Computed values

compound & symmetry & case & method & remark & result \\
\hline
Ba2LaRuO6 & P-1 & barium-site sodium (NaBa), on 1 of 6 sublattice sites & DFT (r2SCAN) & not the ground state & substitution energy 4.36 eV \\
zinc-blende indium antimonide & F-43m & indium-site gold (AuIn), on 1 of 16 sublattice sites & DFT (r2SCAN) & - & lattice constant a 6.530 Å; average bond length at the dopant site (4 nearest neighbors) 2.680 Å; relative variation of the volume per atom -1.202 % \\
YbPt3 & Pm-3m & (111) face, 9.3 Å thin film & r2SCAN+rVV10 & - & WF 4.33 eV \\
CaFe2SiP & I4mm & (100) face, 7.7 Å thin film & hybrid DFT (HSE06) & - & near-Fermi-level density of states (DOS, window half-width ≈ 0.2 eV) 0.176 states/eV per atom; spin polarization ratio near the Fermi energy 55.54 %; maximum atom-resolved spin moment 2.803 μ_B \\